Calculated properties

With r2SCAN+rVV10, we obtain for a surface Ta atom (bonded to 3 N, and to O of the adsorbate; 0.1 Å above the adsorbate-free surface's top heavy atom) beside adsorbed atomic O on clean, distorted cubic TaN(100) surface (adsorbed at an areal density of 0.65/nm²) (remark: the thin slab distorts; the surface is metastable, as it has a lower form; a lower magnetic state wasn't used; a bond of the surface opens) a minimum bond distance r_min(Ta–N) of 2.00 Å, a longest Ta–N bond length of 2.21 Å and a distance from surface Ta to the bonded O atom of the adsorbate of 1.94 Å.